LAK on r2SCAN geometries run on amorphous In-Ga-Zn oxide (In:Ga:Zn = 3:1:2), O atom (bonded to 1 In, 1 Ga and 2 Zn; 3.06 Å from the defect) at interstitial H (charge +1; as a hydroxyl; nearest metals Zn at 2.2 Å, Ga at 2.5 Å, Ga at 2.8 Å, Zn at 2.8 Å and In at 3.0 Å) (remark: such values missed their lab check; a learned potential made the glass) finished: NQCC C_Q for ¹⁷O = 2.37 MHz
r2SCAN run on amorphous InGaZnO_x (In/Ga/Zn molar ratio 1/3/6), O atom (bonded to 2 Ga and 1 Zn at 1.85 to 1.90 Å), melt-quench model no. 4, without defects (remark: such values missed their lab check; a learned potential made the glass) finished: NQCC C_Q for ¹⁷O = 4.65 MHz, EFG tensor asymmetry = 0.64
r2SCAN with semicore states run on In-Zn-O in the amorphous phase (In:Zn at. ratio 1:3), O atom (bonded to 2 In and 1 Zn at 1.95 to 2.13 Å), melt-quench model no. 3, without defects (remark: such values missed their lab check; a learned potential made the glass) finished: NQCC C_Q for ¹⁷O = -3.35 MHz
LAK on r2SCAN geometries run on amorphous InGaZnO_x (In/Ga/Zn molar ratio 3/1/1), O atom (bonded to 1 In, 2 Ga and 1 Zn; to 2 Ga and 1 Zn without the defect; 2.73 Å from the defect) at an O vacancy holding one H (charge -1; as H on metal; the missing O was bonded to 2 In and 1 Ga; nearest metals Ga at 1.9 Å, In at 2.2 Å, In at 2.5 Å, In at 3.5 Å and In at 3.7 Å) (remark: such values missed their lab check; a learned potential made the glass; it may ionize in a larger cell; metals trap two of the electrons, and in HSE06 such forms are almost never as stable as charge +1; the sign means little, as η is near 1) finished: NQCC C_Q for ¹⁷O = -1.18 MHz
LAK on r2SCAN geometries run on amorphous InGaZnO_x (In/Ga/Zn molar ratio 1/1/2), O atom (bonded to 1 In and 3 Zn; 3.71 Å from the defect) at an O vacancy (charge +2; the missing O was bonded to 1 In, 1 Ga and 2 Zn; nearest metals Zn at 1.8 Å, In at 2.3 Å, Zn at 2.5 Å, Zn at 3.0 Å and Ga at 3.1 Å) (remark: such values missed their lab check; a learned potential made the glass; includes a lasting rearrangement of the glass) finished: NQCC C_Q for ¹⁷O = -2.37 MHz
r2SCAN run on amorphous Ga-Zn oxide (Ga:Zn = 5:1), O atom (bonded to 3 Ga; 2.80 Å from the defect) at an O vacancy (charge 0; the missing O was bonded to 2 Ga and 2 Zn; nearest metals Zn at 1.6 Å, Ga at 1.6 Å, Zn at 2.2 Å, Ga at 2.3 Å and Ga at 3.2 Å) (remark: such values missed their lab check; a learned potential made the glass) finished: NQCC C_Q for ¹⁷O = 6.13 MHz, EFG tensor asymmetry = 0.54
HSE06 on r2SCAN geometries run on In-Ga-O in the amorphous phase (In:Ga at. ratio 1:5), O atom (bonded to 2 In and 1 Ga at 1.81 to 2.08 Å), melt-quench model no. 1, without defects (remark: such values missed their lab check; a learned potential made the glass) finished: NQCC C_Q for ¹⁷O = 5.21 MHz
LAK on r2SCAN geometries run on In-Zn-O in the amorphous phase (In:Zn at. ratio 1:1), O atom (bonded to 1 In and 3 Zn; 3.31 Å from the defect) at interstitial H (charge -1; as a hydroxyl; nearest metals Zn at 2.5 Å, In at 2.6 Å, In at 2.7 Å, Zn at 2.8 Å and In at 2.8 Å) (remark: such values missed their lab check; a learned potential made the glass; it may ionize in a larger cell; metals trap two of the electrons, and in HSE06 such forms are almost never as stable as charge +1; includes a lasting rearrangement of the glass; the sign means little, as η is near 1) finished: NQCC C_Q for ¹⁷O = 2.08 MHz
LAK on r2SCAN geometries run on amorphous InGaZnO_x (In/Ga/Zn molar ratio 5/1/3), O atom (bonded to 4 In; to 3 In and 1 Zn without the defect; 2.63 Å from the defect) at interstitial H (charge -1; as H on metal; nearest metals Zn at 1.7 Å, In at 1.9 Å, In at 2.9 Å, Zn at 3.1 Å and In at 3.5 Å) (remark: such values missed their lab check; a learned potential made the glass; usually not the lowest form at this charge; includes a lasting rearrangement of the glass) finished: NQCC C_Q for ¹⁷O = 3.86 MHz
r2SCAN run on amorphous InGaZnO_x (In/Ga/Zn molar ratio 2/1/3), O atom (bonded to 1 In and 2 Zn; 3.72 Å from the defect) at interstitial H (charge -1; as a hydroxyl; nearest metals Zn at 2.4 Å, Zn at 2.6 Å, In at 2.7 Å, In at 2.7 Å and Zn at 2.8 Å) (remark: such values missed their lab check; a learned potential made the glass; it may ionize in a larger cell; metals trap two of the electrons, and in HSE06 such forms are almost never as stable as charge +1; includes a lasting rearrangement of the glass) finished: NQCC C_Q for ¹⁷O = 4.23 MHz, EFG tensor asymmetry = 0.33
r2SCAN run on amorphous InGaZnO_x (In/Ga/Zn molar ratio 2/1/2), O atom (bonded to 3 In and 1 Ga; 3.12 Å from the defect) at an O vacancy (charge 0; the missing O was bonded to 3 In and 1 Ga; nearest metals Ga at 1.8 Å, In at 2.0 Å, In at 2.4 Å, In at 2.5 Å and Ga at 3.5 Å) (remark: such values missed their lab check; a learned potential made the glass) finished: NQCC C_Q for ¹⁷O = -2.50 MHz, EFG tensor asymmetry = 0.38
r2SCAN run on amorphous InGaZnO_x (In/Ga/Zn molar ratio 10/1/1), O atom (bonded to 4 In; to 3 In without the defect; 2.57 Å from the defect) at interstitial H (charge -1; as H on metal; nearest metals In at 1.9 Å, In at 2.3 Å, In at 2.9 Å, Ga at 3.1 Å and Ga at 3.4 Å) (remark: such values missed their lab check; a learned potential made the glass; usually not the lowest form at this charge; the sign means little, as η is near 1) finished: NQCC C_Q for ¹⁷O = -1.32 MHz, EFG tensor asymmetry = 0.93